Crystal  Case  Theory  Remark  Binding energy E$_{b}$ (> 0 if bound) with respect to the H interstitial 6.3 Å deep in Ge, for E$_{F}$ at the Ge VBM [eV]  Energy released on capture of an interstitial H atom from 6.3 Å inside the Ge with the Fermi level midway between the VBM and CBM of Ge [eV]  Binding energy relative to interstitial H at a depth of 6.3 Å in the Ge (positive if bound) with the Fermi level at the Ge conduction band minimum [eV]
complex of H with a Ge dangling bond (three Ge neighbors) in the vicinity of the Ge(001)/GeO$_{2}$ interface  d$_{int}$ = 1.5 Å (in Ge, from interface #2)  HSE06  one site in one model; a lower structure may be missing; not checked against measurements  2.08  2.10  1.43